Calculated properties

Task: estimate the r2SCAN+rVV10 result for LiYSc2Te4 (space group I4/mmm).
Answer: bulk modulus B 58 GPa

Q: What does r2SCAN give for PtIn8(PF6)7F6 (space group P1) (remark: the magnetic order is undecided)?
A: The max. atomic moment is 0.20 Bohr magnetons and the μ_0M_s is 0.01 T.

Task: estimate the r2SCAN result for a V$_\text{O}$[0] center in Ba$_2$NiOsO$_6$ (space group P-3m1).
Answer: vacancy-induced change in total magnetic moment 2 Bohr magnetons

Q: What does r2SCAN give for RbAg$_3$Te$_2$ (space group C2/m)?
A: The ε$_{elec}$ from r2SCAN is 7.95.

Task: estimate the r2SCAN result for CsO2 (space group C2/m).
Answer: elastic shear modulus 8 GPa and modulus of elasticity 22 GPa

Q: What does r2SCAN give for Cu₂CdGeSeS₃ (space group Cm)?
A: The density ρ is 4.92 g/cm³, the energy above the convex hull of competing phases is 14 meV/atom and the atomisation energy per atom is 3.51 eV per atom.

Task: estimate the r2SCAN result for Hf$_{27}$N$_{26}$ (space group Fm-3m) (spin polarisation off).
Answer: average volume per atom 12 Å^3/atom

Q: What does r2SCAN give for ScRuGe2 (space group Pbam)?
A: The elongation ratio of the Wulff shape is 1.15, the flatness of the equilibrium crystal shape is 1.002, the area fraction of the dominant facet family in the Wulff shape is 30 %, the Wulff-shape surface energy Σγ_hkl A$_{hkl}$/ΣA_hkl is 1.46 J/m2, the E$_{form}$ (5 nm NP) is -0.497 eV per atom and the Wulff shape sphericity Ψ is 0.93.

Task: estimate the derived from HSE06, and from the study of self-trapping (r2SCAN, with the carrier's self-interaction removed), with any spin-orbit correction result for Rb$_2$SiS$_3$ (space group C2/m).
Answer: calculated band gap (including any spin-orbit correction) minus the self-trapped hole level depth 2.56 eV

Task: estimate the r2SCAN result for Na4MnO4 (space group P-1) (remark: the magnetic order is undecided).
Answer: magnetic moment 0.3 μB per atom

Task: estimate the r2SCAN result for malayaite (CaSnSiO$_5$).
Answer: magnetic moment 0.0 μB per atom

Task: estimate the r2SCAN result for La$_3$Mg$_3$Ru$_2$ (space group C2/m).
Answer: ΔE$_f$ -0.2 eV per atom

Task: estimate the r2SCANh result for Sn$_{15}$TaTe$_{16}$ (space group R3m).
Answer: ΔE$_f$ -0.2 eV per atom

Task: estimate the r2SCAN result for GaSiTe (space group R-3m).
Answer: magnetic moment 0.0 μB per atom

Q: What does r2SCAN give for TiGeSi (space group Cmcm)?
A: The ΔE$_f$ is -0.4 eV per atom.

Q: What does r2SCAN give for Mn$_4$GaAl (space group P-1) (remark: 53% if the elements aren't told apart)?
A: The area fraction of the dominant facet family in the Wulff shape is 23 %.